Calculations on SnIn [No. 221] with DFT (PBEsol) (remark: doubtful) yield a density of states N(E) averaged over approximately E_F ± 0.4 eV of 0.544 states/eV per atom and an enthalpy of mixing ΔH_mix with respect to pure Im-3m indium and Im-3m tin of 11.03 meV per atom.